a 5-atom Pd cluster on θ-TaN(0001), with a full layer of NH in the places of the next N, unreacted with the surface / r²SCAN+rVV10 (remark: this method missed its lab check; a lower flat form between the capping groups may have been missed; the program warned about an electronic state; the slab's magnetism may be an artefact; an idealized termination) / energy of the heaped or upright form less the flat-lying form -1.56 eV
CH3C(CH)O_ads → CH3C(C)O_ads + H_ads on aluminum-terminated RuAl(100) / harmonic transition-state theory on r²SCAN+rVV10//rev-vdW-DF2 (remark: the same calculation in rev-vdW-DF2 missed its lab check on barriers) / log10 of the forward rate constant in s⁻¹ (200 °C) -2.0 / log10 of the forward rate constant in s⁻¹ (300 °C) 0.5 / log10 of the forward rate constant in s⁻¹ (400 °C) 2.3 / log10 of the backward rate constant in s⁻¹ (300 °C, per site at unit coverages) 2.8
clean InP(110), etch step *InBr + Br2(g) → *InBr-Br + Br (on 1 P), where Br is shared with In (Br2 splitting its Br-Br bond; once the site has reacted with 1 Br2), in-plane supercell area: 1.47 nm2 / HSE06-D3(BJ)//r²SCAN+rVV10 (remark: not checked against measurements; a higher saddle may lie on the way; a lower path may exist; the saddle covers only a later part of the step) / activation barrier (from the start of the path) 0.69 eV / transition-state energy (relative to the separated reactants) -1.85 eV
theta-Al2O3 (space group C2/m, monoclinic), gallium–hydrogen defect pair (Ga_Al–H_i), charge +1, C1 symmetry, local vibrational mode: the 2nd highest of 3, a bend or wag of H across its bonds to O and O / RPBE at r²SCAN's lattice / harmonic wavenumber (100-site cell, one k-point) 1402 cm-1
monoclinic HfO2 (space group P21/c, monoclinic), substitutional vanadium impurity at the hafnium site, charge -2, spin 3/2, about C1 symmetry, nucleus: O with 2 Hf at 1.99 to 2.01 Å and 1 V at 2.09 Å, 2.09 Å from the atom with the most spin / r²SCAN on HSE06 geometries / quadrupole coupling eQVzz/h of ¹⁷O -0.48 MHz / net spin on the atom (in its Voronoi cell) 0.034 electrons
Ga vacancy near the SiO2/Al0.25Ga0.75N interface, polar faces, Al0.25Ga0.75N (000-1) N-face against SiO2, interface 2, 3.9 Å into Al0.25Ga0.75N, site bonded to 4 N / TASK (remark: one site in one model; not converged with the cell's size; an unsure charge correction; the same calculation in HSE06 missed its lab check) / transition level above valence band of Al0.25Ga0.75N (-1/-2) 1.30 eV / transition level above valence band of Al0.25Ga0.75N (-2/-3) 1.64 eV
(101)-oriented alpha-cristobalite SiO2 with 4.9 Q3 Si-OH surface sites per nm², band of the Si-O stretch of O bonded to Hf and Si (mixed with the Hf-O stretch of O bonded to Hf and Si; one mode per cell) at the reacting site before the step O-HfCl3* + H → O-HfCl2* + HCl (earlier: HfCl4 binds at O-H and loses Cl as HCl), slab model with a cell area of 1.6 nm² / rev-vdW-DF2 / mean length of the stretching bonds 1.631 Å
amorphous In-Ga-Zn oxide (In:Ga:Zn = 1:3:6), O atom (bonded to 2 Ga and 2 Zn; 3.42 Å from the defect) at interstitial H (charge +1; as a hydroxyl; nearest metals Zn at 2.3 Å, Ga at 2.5 Å, Ga at 2.6 Å, Zn at 2.7 Å and Ga at 3.1 Å) / LAK on r²SCAN geometries (remark: such values missed their lab check; a learned potential made the glass) / quadrupole coupling C_Q of ¹⁷O -2.18 MHz
beta-Si3N4 (space group P63/m, hexagonal), germanium–phosphorus defect pair (Ge_Si–P_Si), most stable geometry for each charge state / DD-r²SCAN (remark: not checked against measurements) / lowest principal value of the elastic dipole (positive if it expands the crystal) (charge +1, Fermi level at the valence band top) 0.0 eV / middle principal value of the elastic dipole (positive if it expands the crystal) (charge +1, Fermi level at the valence band top) 1.2 eV / highest principal value of the elastic dipole (positive if it expands the crystal) (charge +1, Fermi level at the valence band top) 2.9 eV
gaseous SiEt2, name: diethylsilicon / binary-encounter-Bethe (BEB) theory on G0W0 levels//ωB97X-D3(BJ) (remark: not checked against measurements) / electron-impact ionization rate coefficient (Maxwellian electrons, kT = 2 eV) 7.5e-16 m³/s / electron-impact ionization rate coefficient (Maxwellian electrons, kT = 3 eV) 4.8e-15 m³/s / electron-impact ionization rate coefficient (Maxwellian electrons, kT = 5 eV) 2.7e-14 m³/s / electron-impact ionization rate coefficient (Maxwellian electrons, kT = 10 eV) 1.3e-13 m³/s
bare Al(111), ordered monolayer of the carboxylic acid C7H5F9O2 (R-COOH → RCOO* + ½ H2, R = 1H,1H,2H,2H-perfluorohexyl), 2.9 molecules per nm², 1 per cell / rev-vdW-DF2 (remark: this kind of calculation missed its lab check; such tilts were far too large) / tilt of the tails from the surface normal 56 degrees
diffusion of the interstitial H along the coincidence interface of Si-terminated NiSi2(111) with Ti-terminated TiN(111), near-coincidence 7:12 cell, rotated through 10.9°, TiN layer under -2.8% and -2.8% in-plane strain / DFT (r2SCAN) (remark: this method missed its lab check; an idealized interface) / segregation energy from the same defect in bulk NiSi2 (negative if bound) -2.06 eV
parallel-plate capacitor of wurtzite-type Al0.67Sc0.33N(0001) with both Mo(110) plates grounded, 8 cation planes thick, ordered alloy with zigzag chains of the rarer cation, bcc Mo strained to fit the film, single domain, with Mg in place of all the outermost cations at its top interface, at the bottom electrode / PBEsol with a finer k-mesh on r²SCAN+rVV10 geometries (remark: the same calculation in r2SCAN+rVV10 missed its lab check; an interface reacted; includes any change in the interface's bonding) / change in the electron barrier on polarization switching (pointing away from the electrode minus toward it) -0.46 eV
amorphous Ga-Zn oxide (Ga:Zn = 1:5), O atom (bonded to 4 Zn at 1.92 to 2.12 Å), defect-free, quenched sample 3 / HSE06 on r²SCAN geometries (remark: such values missed their lab check; a learned potential made the glass) / quadrupole coupling C_Q of ¹⁷O 3.80 MHz
monoclinic ZrO2 (space group P21/c, monoclinic), nitrogen–yttrium defect pair (N_O–Y_Zr), most stable geometry for each charge state / hybrid DFT (HSE06) (remark: the supercell may bias an open shell's anisotropy; its two charges lie on unlike sites or axes; not checked against measurements) / transition level above the valence band top at a hydrostatic volume change of -1.5% (+4/+3) 0.849 eV / transition level above the valence band top at a hydrostatic volume change of +1.5% (+4/+3) 1.048 eV / transition level above the valence band top at -2% biaxial strain in the (001) plane (+4/+3) 0.885 eV / transition level above the valence band top at +2% biaxial strain in the (001) plane (+4/+3) 1.128 eV / transition level above the valence band top at -1% strain under uniaxial stress along [100] (+4/+3) 0.929 eV / transition level above the valence band top at +1% strain under uniaxial stress along [100] (+4/+3) 0.949 eV
AlI3/Al-terminated Al3Ti(110) with an Br precoverage of 8.6 nm⁻², periodic surface cell of 1.4 square nanometres / rev-vdW-DF2 (remark: the surface itself rearranges; the layer rearranges into a lower form than its reference; an adsorbed state may be short-lived; it may split as it lands; the layer has a lower arrangement that the search missed; may include a further rebuilding of the surface) / longest Al-I bond length within the adsorbate 2.53 Å
(001)-oriented polar orthorhombic Hf0.5Zr0.5O2 (space group Pca2_1) between short-circuited (110)-oriented tungsten electrodes, 8 cation planes thick, ordered alloy, bcc W strained to fit the film, single domain, polarization counted from cubic fluorite, with Ge in place of all the outermost cations at its top interface, polarized toward the top interface / PBEsol on r²SCAN+rVV10 geometries (remark: not checked against measurements; an interface reacted) / shift of the top interface's electron barrier from the stoichiometric interface's -0.56 eV
V2N (space group P-31m, trigonal), substitutional iron impurity at the vanadium site / DFT (r2SCAN) / Bader charge of Fe 0.37 e / magnetic moment of Fe 2.66 μB / relaxation volume -0.1 Å³ / shortest Fe-N distance 1.98 Å
F migration (outward) at NiAl(100) (Al termination), 7 F adatoms per cell (10.6 nm⁻²), the most weakly bound one resurfacing from its preferred site at most 2.15 Å deep to its preferred surface site while the rest remain adsorbed / RPBE on rescaled rev-vdW-DF2 geometries (remark: not checked against measurements; the saddle leads to a state with a displaced host atom; not the effective barrier, as the route passes a lower minimum that would trap the atom) / energy of the saddle point relative to the starting site (without zero-point energy) 0.06 eV
Pca2₁ Hf0.5Zr0.5O2 with Sc on 9.38% and P on 9.38% of the cation sites, cell and ions relaxed to zero stress, single Hf13Zr13Sc3P3O64 SQS cell / DFT (PBEsol) (remark: not checked against measurements) / Hill bulk modulus 175 GPa / Hill shear modulus 71 GPa
surface obtained by adding 22.4 H atoms per nm² to the bare (100) face of TiN, recoil ejection of NH3 from the surface, 0.71 nm² cell, 0 K, initial velocity along the outward normal given to the whole NH3 unit, which is anchored by 1 N-Ti bond and whose N sits 0.64 Å below the top atom / RPBE on r²SCAN geometries (remark: not checked against measurements) / frozen-atom removal energy (to take neutral NH3 far away with every atom frozen) 0.66 eV
clean GaN(10-10), N atom (bonded to N and O) of intact adsorbed N2O, surface coverage 1.01 nm⁻² / HSE06 ΔSCF on r²SCAN+rVV10 geometries (remark: not checked against measurements; less sure, as electrons probably drifted into a level that the hole pulls down) / core-level N 1s binding-energy shift (relative to N bonded to N and O in gaseous N2O) -7.26 eV
slab of Si(110) whose top-layer atoms are each capped with one H, etch step (*Si)(*SiH)2Si(OH) + HF(g) → (*SiH)2SiF(OH) + *SiH (HF breaking the Si-Si back bond), lateral cell size: 1.25 nm² / RPBE//r²SCAN+rVV10 (remark: r2SCAN+rVV10 missed its lab check on barriers) / activation barrier (from the adsorbed state) 2.03 eV / transition-state energy (relative to the separated reactants) 1.80 eV / reverse barrier 2.45 eV
the gas-phase ligand exchange Co(CH2CHCH2)(CO)3 + BCl3 → CoCl(CO)3 + BCl2CH2CHCH2 / ωB97X-D3(BJ) / reaction entropy at 298 K and 1 bar 69.2 J/(mol K) / zero-point contribution to the reaction enthalpy -9.7 kJ/mol